Ag₂In₅Sn (space group Cm), (010) face, 4.8 Å thin film / optB88-vdW (remark: doubtful) / electronic density of states near the Fermi level (within about 0.2 eV): 0.407 states/eV per atom
MgY₃Ir₂RhZn₂ (space group Amm2) / r2SCAN+SOC / electronic density of states near the Fermi level (within about 0.2 eV): 0.487 states/eV per atom
TiGaAl (space group I4₁/amd), (001) face, 12.0 Å thin film / PBEsol / electronic density of states near the Fermi level (within about 0.2 eV): 0.481 states/eV per atom
SrAgIn₂Sn (space group I4mm), (100) face, 4.6 Å thin film / PBEsol / electronic density of states near the Fermi level (within about 0.2 eV): 0.553 states/eV per atom